Computed values

* rhombohedral tin silicide SnSi7 (R3, #146): PBEsol volume per atom 19.2 Å^3/atom
* orthorhombic intermetallic VCu2 (Cmcm, #63): v2-sregTM N(E) within ~0.2 eV of E_F 0.750 states/eV per atom
* rhombohedral Sc2S2Se (R-3m, #166): rVV10 formation energy from the elements -1.87 eV atom⁻¹
* tetragonal intermetallic WPd3In2 (P4/mmm, #123): PBEsol volume per atom 16.3 Å^3/atom
* triclinic BeCdGeS3O (P1, #1), -1% biaxial strain parallel to (010): MACE-MPA-0 (machine-learned potential) E_strain 1.211 meV/atom, average in-plane stress (tensile positive) -1.027 GPa
* tetragonal intermetallic Y2AgGa (P4/mmm, #123), in the Y2CuGa lattice: AM05 N(E) within ~0.2 eV of E_F 0.713 states/eV per atom, ⟨v_F⟩ 3.337 10⁵ m/s
* monoclinic La6As2SbP3 (C2/m, #12): HSE06 volume per atom 29.4 Å^3/atom
* rhombohedral barium lead fluoride BaPbF6 (R-3, #148), sheared by +2.25% between the [1-100] and [0001] axes: r2SCAN calculated E_gap 4.03 eV